Computed values

Calculations on the aluminum-nitrogen pair (AlSi–NO) in alpha-quartz silicon(IV) oxide (most favourable atomic arrangement for each defect charge) with DFT-HSE06 (remark: depends on the cell's size; not checked against measurements) yield an Ω_rel for q = +1 with E_F at the valence-band maximum of -10.6 Å3 and a relaxation volume in charge state +1 with the Fermi level at the conduction band minimum of 6.2 Å3. Calculations on Ir on Ga's site in wurtzite GaN (space group P63mc) (in its lowest form at each charge) with DFT-r2SCAN (remark: not checked against measurements) yield an Ω_rel for q = +2 with E_F at the valence-band maximum of 5.6 Å3, a relaxation volume in charge state +2 with the Fermi level at the conduction band minimum of 17.0 Å3, a dE_f/dε_∥ ((001) biaxial strain, tension positive, charge state +2, E_F = E_VBM) of -178 meV/% and a strain sensitivity of the charged-state formation energy at the VBM, q = +2, uniaxial tensile stress along [100], signed per unit tensile strain of -60 meV/%. With DFT-r2SCAN, we obtain for the silicon-tantalum pair (SiHf–TaHf) in monoclinic hafnium(IV) oxide (space group #14) (most favourable atomic arrangement for each defect charge) (remark: not checked against measurements) an Ω_rel for q = -1 with E_F at the valence-band maximum of 6.0 Å3, a relaxation volume in charge state -1 with the Fermi level at the conduction band minimum of 5.1 Å3, a dE_f/dε_∥ ((001) biaxial strain, tension positive, charge state -1, E_F = E_VBM) of 28 meV/% and a strain sensitivity of the charged-state formation energy at the VBM, q = -1, uniaxial tensile stress along [100], signed per unit tensile strain of -116 meV/%. With DFT-r2SCAN, we obtain for Sn on Si's site next to Te on Si's site in diamond cubic Si (space group Fd-3m) (in its lowest form at each charge) an Ω_rel for q = +2 with E_F at the valence-band maximum of 25.3 Å3, a relaxation volume in charge state +2 with the Fermi level at the conduction band minimum of 19.7 Å3, a dE_f/dε_∥ ((001) biaxial strain, tension positive, charge state +2, E_F = E_VBM) of -194 meV/%, a strain derivative of the defect formation energy for uniaxial stress along [110] (tensile strain positive), charge state +2, E_F at the VBM, minimum over defect orientations of -96 meV/% and a max. dE_f/dε over orientations (uniaxial stress ∥ [110], tensile ε > 0, q = +2, E_F = E_VBM) of -86 meV/%. With DFT-HSE06, we obtain for the carbon-carbon pair (CB–CB) in boron nitride (space group #216) (most favourable atomic arrangement for each defect charge) (remark: not checked against measurements) an Ω_rel for q = +1 with E_F at the valence-band maximum of -0.2 Å3, a relaxation volume in charge state +1 with the Fermi level at the conduction band minimum of 0.4 Å3, a min. slope of formation energy vs. (001) biaxial tensile strain across orientational variants of the defect, q = +1, E_F = VBM of -20 meV/%, a maximum dE_f/dε over defect orientations for biaxial tensile strain in the (001) plane, q = +1, E_F at the VBM of 19 meV/%, a strain derivative of the defect formation energy for uniaxial stress along [110] (tensile strain positive), charge state +1, E_F at the VBM, minimum over defect orientations of -91 meV/% and a max. dE_f/dε over orientations (uniaxial stress ∥ [110], tensile ε > 0, q = +1, E_F = E_VBM) of 79 meV/%. With DD-r2SCAN, we obtain for the fluorine-titanium pair (FO–TiZr) in monoclinic zirconium(IV) oxide (space group #14) (most favourable atomic arrangement for each defect charge) (remark: not checked against measurements) a V_rel (q = 0) of -3.5 Å3. With DFT-r2SCAN, we obtain for Cl on O's site next to Ga on Al's site in α-Al2O3 (space group R-3c) (in its lowest form at each charge) (remark: not checked against measurements) an Ω_rel for q = +1 with E_F at the valence-band maximum of 14.4 Å3, a relaxation volume in charge state +1 with the Fermi level at the conduction band minimum of 22.3 Å3, a dE_f/dε_∥ ((001) biaxial strain, tension positive, charge state +1, E_F = E_VBM) of -278 meV/%, a strain derivative of the defect formation energy for uniaxial stress along [100] (tensile strain positive), charge state +1, E_F at the VBM, minimum over defect orientations of -116 meV/% and a max. dE_f/dε over orientations (uniaxial stress ∥ [100], tensile ε > 0, q = +1, E_F = E_VBM) of -87 meV/%. With DD-r2SCAN, we obtain for the arsenic-gallium pair (AsGe–GaGe) in germanium (most favourable atomic arrangement for each defect charge) a V_rel (q = 0) of 1.4 Å3, a rate of change of formation energy with (001) in-plane biaxial tensile strain at charge 0 of -8 meV/%, a lowest slope of formation energy vs. tensile strain among defect orientations, uniaxial stress along [110], charge 0 of -5 meV/% and a rate of change of the formation energy with uniaxial-stress tensile strain along [110], q = 0, highest value over orientations of -3 meV/%. With DD-r2SCAN, we obtain for the boron-carbon pair (BSi–CN) in sinoite (disilicon dinitride oxide) (most favourable atomic arrangement for each defect charge) (remark: not checked against measurements) an Ω_rel for q = -1 with E_F at the valence-band maximum of -1.3 Å3 and a relaxation volume in charge state -1 with the Fermi level at the conduction band minimum of -11.5 Å3. Calculations on B on Si's site next to a vacancy of Si in 3C-SiC (space group F-43m) (in its lowest form at each charge) with DD-r2SCAN (remark: the spin is unsure; not checked against measurements) yield an Ω_rel for q = -1 with E_F at the valence-band maximum of -2.6 Å3, a relaxation volume in charge state -1 with the Fermi level at the conduction band minimum of -2.3 Å3, a min. slope of formation energy vs. (001) biaxial tensile strain across orientational variants of the defect, q = -1, E_F = VBM of 22 meV/%, a maximum dE_f/dε over defect orientations for biaxial tensile strain in the (001) plane, q = -1, E_F at the VBM of 65 meV/%, a strain derivative of the defect formation energy for uniaxial stress along [110] (tensile strain positive), charge state -1, E_F at the VBM, minimum over defect orientations of 11 meV/% and a max. dE_f/dε over orientations (uniaxial stress ∥ [110], tensile ε > 0, q = -1, E_F = E_VBM) of 35 meV/%. With DFT-HSE06, we obtain for the aluminum-hafnium pair (AlY–HfY) in C-type yttrium sesquioxide (most favourable atomic arrangement for each defect charge) (remark: not checked against measurements) an Ω_rel for q = -1 with E_F at the valence-band maximum of -0.6 Å3, a relaxation volume in charge state -1 with the Fermi level at the conduction band minimum of -5.2 Å3, a min. slope of formation energy vs. (001) biaxial tensile strain across orientational variants of the defect, q = -1, E_F = VBM of -41 meV/%, a maximum dE_f/dε over defect orientations for biaxial tensile strain in the (001) plane, q = -1, E_F at the VBM of 55 meV/%, a strain derivative of the defect formation energy for uniaxial stress along [110] (tensile strain positive), charge state -1, E_F at the VBM, minimum over defect orientations of -45 meV/% and a max. dE_f/dε over orientations (uniaxial stress ∥ [110], tensile ε > 0, q = -1, E_F = E_VBM) of 75 meV/%. With DFT-HSE06, we obtain for the magnesium-sulfur pair (MgC–SC) in diamond (carbon) (most favourable atomic arrangement for each defect charge) (remark: the spin is unsure) an Ω_rel for q = +2 with E_F at the valence-band maximum of 16.5 Å3, a relaxation volume in charge state +2 with the Fermi level at the conduction band minimum of 18.2 Å3, a min. slope of formation energy vs. (001) biaxial tensile strain across orientational variants of the defect, q = +2, E_F = VBM of -872 meV/%, a maximum dE_f/dε over defect orientations for biaxial tensile strain in the (001) plane, q = +2, E_F at the VBM of -843 meV/%, a strain derivative of the defect formation energy for uniaxial stress along [110] (tensile strain positive), charge state +2, E_F at the VBM, minimum over defect orientations of -516 meV/% and a max. dE_f/dε over orientations (uniaxial stress ∥ [110], tensile ε > 0, q = +2, E_F = E_VBM) of -322 meV/%.